First-principles data

compound	space group	case	functional	remark	highest Γ-point phonon frequency [cm^-1]
Pt2Cu2AsPS4	Cm	-	MACE-MPA-0 (machine-learned potential)	without LO-TO splitting	405
MgNa₂I₄	I4/mmm, no. 139	-	DFT-r2SCAN	without LO-TO splitting	205
TlKS₅	Cm, no. 8	-	DFT-PBEsol	without LO-TO splitting	470
Mg2HgZn2Te5	R3m	+2.25% shear strain between [0001] and [11-20]	DFT-HSE06	without LO-TO splitting	283
rubidium ozonide	P2₁, no. 4	-	HSE12	doubtful: it relaxed to a cell whose proportions differ from the given one's by over 8%; without LO-TO splitting	1164
AlIn₄N₅	I4̄m2, no. 119	-	MACE-MPA-0+D3(BJ) (machine-learned potential)	without LO-TO splitting	659
AlRh₂Mg	Fm3̄m, no. 225	-	DFT-PBEsol	without LO-TO splitting	347
Ba₄SbAs	P4/mmm, no. 123	-	DFT-PBEsol	without LO-TO splitting	127
PbTe₂	I4/mcm, no. 140	+6.75% shear deformation between [110] and [001]	DFT-r2SCAN	without LO-TO splitting	180
hafnium(IV) nitride	C2/m, no. 12	-	DFT-r2SCAN	without LO-TO splitting	779
Y6MoO12	R-3	+1.5% uniaxial strain along [11-20]	DFT-r2SCAN	without LO-TO splitting	760
cobalt monoboride	P6₃/mmc, no. 194	-	PET-OMat-S (machine-learned potential)	without LO-TO splitting	741